First-principles data

Task: estimate the r²SCAN molecular dynamics result for the C PKA in SiC (P6_3mc) (4H polytype, on one of the polytype's inequivalent sites, bonded to 4 Si, 192-atom cell at 0 K, kicked about 3° off the line of one of its bonds, away from that neighbour, 68° from pointing at a bonded neighbour, 112° from the c axis, on a line that passes 1.6 Å from the Si atom 3.2 Å ahead) (remark: not checked against measurements; from the kinematics of one head-on collision with a free atom).
Answer: minimum xenon ion kinetic energy to reach the recoil threshold for any stable defect 70.3 eV and electron beam energy threshold for any lasting displacement damage 107 keV

Task: estimate the r²SCAN molecular dynamics result for the Ga PKA in GaP (gallium phosphide) (F-43m) (bonded to 4 P, 144-atom cell at 0 K, kicked about 3° off [111], 3° from pointing at a bonded neighbour, on a line that passes 0.1 Å from the P atom 2.4 Å ahead) (remark: not checked against measurements; from the kinematics of one head-on collision with a free atom).
Answer: minimum xenon ion kinetic energy to reach the recoil threshold for any stable defect 15.1 eV and electron beam energy threshold for any lasting displacement damage 329 keV